DFT results

tin(II) iodide (space group Pnma, #62) was studied in rev-vdW-DF2 (remark: doubtful), where its electron effective mass equals 0.51 m_e.

Within GGA-PBEsol, Al2LuO6Y (space group P4/mmm, #123) is found to have an electron effective mass of 0.44 m_e.

Within GGA-PBE, Hf2ZrSiO8 (space group Cm) (at 7.5 GPa) (remark: doubtful) is found to have an electron effective mass of 2.82 m_e.

ordered Ge1.5Si1.5N4 (space group Pm, #6) (biaxially strained by +1.5% in the (001) plane) was studied in DFT-LDA, where its electron effective mass equals 0.42 m_e.

Within GLLB-SC, chalcopyrite zinc silicon phosphide (same cell size and shape as ZnGeP2) (remark: doubtful) is found to have an electron effective mass of 0.34 m_e. When unstrained ZnSiP2 (I-42d) is measured, the electron mass is 0.11 m_e.

Within vdW-DF-cx, AgI5Li4 (space group I4/mmm, #139) is found to have an electron effective mass of 0.79 m_e.

manganese silicon nitride (space group Pna2_1, #33) was studied in GGA-PBEsol, where its electron effective mass equals 3.47 m_e.

InGaS2 (space group P-6m2) was studied in PBE+D4, where its electron effective mass equals 0.15 m_e.

Within DFT-LDA, LaLuMgO4 (space group I4mm, #107) is found to have an electron effective mass of 0.53 m_e.

ordered Al0.5In1.5O3 (space group R3, #146) was studied in WC, where its electron effective mass equals 0.18 m_e.

Hf3ZrO8 (space group Amm2) (-0.8% uniaxial strain along [010]) was studied in GGA-PBE, where its electron effective mass equals 0.90 m_e.

Within GGA-PBEsol, Ga2N4ScY (space group I-4, #82) is found to have an electron effective mass of 0.54 m_e.

Within GGA-PBEsol, a sheet of ordered W0.5Mo0.5O3 is found to have an electron effective mass of 0.47 m_e.

Within PBE+U, copper(I) chloride (space group F-43m, #216) (same cell size and shape as CuBr) is found to have an electron effective mass of 0.33 m_e. In experiments on unstrained CuCl (zinc blende, F-43m), the electron mass is 0.42 m_e.

ordered Si2.5Ge0.5N4 (space group Cc, #9) (-0.8% [100] uniaxial strain) was studied in revPBE+D3(BJ), where its electron effective mass equals 0.59 m_e.

Al2LaO12Y5 (space group Cm, #8) (under +2.25% shear between [001] and [010]) was studied in GGA-PBEsol, where its electron effective mass equals 0.50 m_e.

Within GGA-PBE, ordered Ga1.5Al0.5O3 (space group Cm, #8) (-1.2% [010] uniaxial strain) is found to have an electron effective mass of 0.27 m_e.

InGaAl2O6 (space group Cm) was studied in revPBE, where its electron effective mass equals 0.31 m_e.

gamma-gallium selenide was studied in PBE+D3(BJ), where its electron effective mass equals 0.11 m_e. In the lab, GaSe (phase not stated) shows an electron mass of 0.5 m_e (in the basal plane, indirect-gap conduction band minimum).

Within GGA-PBEsol, ZrTiPd2Sn2 (space group P-4m2) (remark: doubtful) is found to have an electron effective mass of 0.67 m_e.

Cd2HfO6Sn (space group C2/m, #12) was studied in LAK, where its electron effective mass equals 0.29 m_e.

Within LAK, Al2HfO6Pb (space group P4/mmm, #123) is found to have an electron effective mass of 0.58 m_e.

Within GGA-PBEsol, ordered PbS0.5Te0.5 (space group Pm, #6) is found to have an electron effective mass of 0.54 m_e.

A sheet of ordered In0.5Ga0.5Se (same cell size and shape as InGaS2) was studied in GGA-PBEsol (remark: doubtful), where its electron effective mass equals 0.47 m_e.